| Formula | Case | Functional | Remark | EB(Mo 3d5/2) (EF = 0, calibrated to one experimental line) [eV] | EB(Mo 3d5/2) − EB(substrate Mo 3d5/2) [eV] |
|---|---|---|---|---|---|
| uncovered (110) face of molybdenum | surface Mo atom (bonded to H and 10 Mo, and to Si of the adsorbate; level with the adsorbate-free surface's top heavy atom; one of 4 alike) beside the adsorbed product of the step Si2H6 → SiH3* + SiH3*, coverage 0.89 × 10¹⁴ cm⁻² | PBEsol ΔSCF on r2SCAN+rVV10 geometries | its lab check passed, but had no case like this; the product may have lower forms | 227.64 | -0.25 |